Computed values

With r²SCAN, we obtain for dysprosium aluminate(001) [Pnma] (outermost layer 2 O, subsurface O) a surface energy of 1.88 J/m².
Calculations on the (100) surface of SrCuTeF [P4/nmm] (ending in SrCuTeF over SrCuTeF) with r²SCAN yield a surface energy of 0.53 J/m².
With r2SCAN+rVV10, we obtain for ordered Ga0.2Al0.8Sb(010) [Imm2] (outermost layer AlSb, subsurface AlSb and GaSb) a surface energy of 0.76 J/m².
Calculations on Y5Co5Ga(010) [Cmcm] (outermost layer 3 Y, subsurface 2 Co) with r²SCAN yield a surface energy of 1.01 J/m².
Calculations on Ca2SnGe2(110) [P4/mbm] (outermost layer half a plane of Sn, subsurface Ca) with r²SCAN yield a surface energy of 0.65 J/m².
Calculations on the (110) surface of ZnTe [F-43m] (ending in ZnTe over ZnTe) with r2SCAN+rVV10 yield a surface energy of 0.44 J/m². In experiments on it, the surface energy is 0.56 J/m² ((110) face, fracture energy, fracture experiments).
With r²SCAN, we obtain for the (111) surface of Fe2NiPd [P4/mmm] (ending in Fe2NiPd over Fe2NiPd) a surface energy of 2.03 J/m².
With r²SCAN, we obtain for SrMgB2O5(10-1) [P2_1/c] (outermost layer half a plane of Sr, subsurface Mg, O, O, O, B4O4, O, O, O, Mg and 2 Sr) a surface energy of 1.08 J/m².
Calculations on the (101) surface of Ba2RhN2 [I4/mmm] (ending in Ba over N) with r²SCAN yield a surface energy of 0.75 J/m².
Calculations on MgCu2-type SrAl2(100) (outermost layer half a plane of Sr, subsurface 2 Al) with r²SCAN yield a surface energy of 0.92 J/m².
With r²SCAN, we obtain for the (20-1) surface of FeGe2 [C2/m] (ending in Ge over Ge and Fe) a surface energy of 0.92 J/m².
With r2SCAN+rVV10, we obtain for BaInP(101) [Pnma] (outermost layer BaP, subsurface Ba) a surface energy of 0.81 J/m².
Calculations on NaAlGe(100) [P4/nmm] (outermost layer NaAlGe, subsurface NaAlGe) with r²SCAN yield a surface energy of 0.61 J/m².
Calculations on SrPd2Bi2(100) [P2_1/m] (outermost layer Bi, subsurface SrPdBi) with r2SCAN+rVV10 yield a surface energy of 0.76 J/m².
With r2SCAN+rVV10, we obtain for the (10-11) surface of Cs3Bi2Br9 [P-3m1] (ending in half a plane of Br over CsBr) a surface energy of 0.19 J/m².
Calculations on the (110) surface of α-Cu2P2O7 [C2/c] (ending in 3 O over Cu) with r²SCAN yield a surface energy of 0.58 J/m².
With r²SCAN, we obtain for vanadium diphosphide(20-1) [C2/m] (outermost layer P, subsurface P and V) a surface energy of 1.46 J/m².
With r²SCAN, we obtain for cerium oxytelluride(101) [I4/mmm] (outermost layer half a plane of Te, subsurface O) a surface energy of 0.85 J/m².
Calculations on the (110) surface of Ce2Ni5B4 [C2/m] (ending in B over Ni) with r²SCAN yield a surface energy of 1.72 J/m².
With r²SCAN, we obtain for CaAu2Ge2(103) [I4/mmm] (outermost layer Au, subsurface Ge) a surface energy of 0.59 J/m².
With r²SCAN, we obtain for SrCaCuSi3(111) [Fmmm] (outermost layer CuSi, subsurface SrCa) a surface energy of 0.97 J/m².
With r2SCAN+rVV10, we obtain for C8H10K2N2Zn(11-1) [C2/c] (outermost layer H, subsurface half a plane of H, H and C) a surface energy of 0.17 J/m².
With r²SCAN, we obtain for the (010) surface of SrNiIn4 [Cmcm] (ending in half a plane of In over In) a surface energy of 0.78 J/m².
With r²SCAN, we obtain for Ti3Sn7O20(100) [Cmmm] (outermost layer 5 O, subsurface Ti3Sn7O10) a surface energy of 1.18 J/m².
Calculations on the (010) surface of Cu2FeSiS4 [Pmn21] (ending in Cu2S2 over SiS) with r²SCAN yield a surface energy of 0.28 J/m².
Calculations on Ti4P3(110) [I-43d] (outermost layer half a plane of P, subsurface TiP) with r²SCAN yield a surface energy of 1.78 J/m².
With r²SCAN, we obtain for the (100) surface of Ni2NbSn [Fm-3m] (ending in half a plane of Ni over NbSn) a surface energy of 1.93 J/m².
With r²SCAN, we obtain for MnTa2Se4(100) [C2/m] (outermost layer half a plane of Mn, subsurface Se) a surface energy of 0.53 J/m².
Calculations on the (0001) face of molybdenite (molybdenum disulphide) [P6_3/mmc] (outermost layer S, subsurface Mo) with r2SCAN+rVV10 yield a surface energy of 0.19 J/m².
Calculations on BiZn2VO6(100) [P-1] (outermost layer O, subsurface O and O) with r²SCAN yield a surface energy of 0.59 J/m².
With r²SCAN, we obtain for Sr21In8Pb7(100) [Fm-3m] (outermost layer Pb, subsurface 4 In) a surface energy of 0.66 J/m².
With r²SCAN, we obtain for the (001) surface of MoGe2 [Pnma] (ending in Ge over Ge and Mo) a surface energy of 1.70 J/m².